Simulation summary

compound; space group; functional; result
MgAg6Zn5; Cmmm; r2SCAN; average imaginary part of the interband relative permittivity (800–2500 nm) 11
monoclinic NaAsI4; C2/c; r2SCAN+rVV10; "ΔE_hull 41 meV per atom; cohesive energy of the solid 2.25 eV/atom; theoretical density 4.54 g/cc; energy of formation including the spin-orbit interaction -0.572 eV/atom"
monoclinic LaAu2O4; C2/c; r2SCAN; magnetization M 0.0 Bohr magnetons per atom
monoclinic Nb2OF8; P2/c; r2SCAN+rVV10 shifted to the HSE06 gap; "RI (long-wavelength limit) 1.66; electronic dielectric constant 2.74; RI at 589 nm 1.68; long-wavelength birefringence 0.098; birefringence at 589 nm 0.108; Abbe number 44"
monoclinic C2H12F6N2Si; C2/c; r2SCAN+rVV10 shifted to the HSE06 gap; "lowest photon energy with direct absorption coefficient α_dir ≥ 1 μm⁻¹ 9.75 eV; calculated optical absorption onset relative to E_g 0.61 eV; lowest photon energy with direct absorption coefficient α_dir ≥ 10 μm⁻¹ 10.29 eV; absorption coefficient at 589 nm from direct transitions 0.00 per μm; maximum theoretical PV efficiency for a 0.5-micrometer-thick absorber (direct absorption only) 0.0 %"
tetragonal RhIr2Ga3; P4/mmm; r2SCAN; "plasma frequency 4.73 eV; rms Fermi velocity ⟨v_F²⟩^(1/2) 6.56 ×10⁵ m/s; interconnect figure of merit ρλ 17.5 ×10⁻¹⁶ Ω m²; smallest principal plasma frequency 4.46 eV; max. plasma freq. 4.85 eV; best-axis ρλ 16.2 ×10⁻¹⁶ Ω m²"
Hf4CuGe4; C2/m; r2SCAN; cell volume per atom 17 A^3/atom
cubic Rb2PbPdF6; Fm-3m; r2SCAN; electron effective mass 13.00 m₀